Calculated properties

| compound | system | theory | dipole moment at a separation of 0.5 Å [D] | dipole moment at a separation of 0.6 Å [D] | dipole moment at a separation of 0.7 Å [D] | dipole moment at a separation of 0.8 Å [D] | dipole moment at a separation of 0.9 Å [D] | dipole moment at a separation of 1 Å [D] |
|---|---|---|---|---|---|---|---|---|
| free pair of neutral phosphorus and strontium atoms | lowest state identified, negative values mean the strontium end is negative | scalar-relativistic r2SCAN | 2.01 | 3.85 | 4.19 | 3.73 | 3.22 | 3.01 |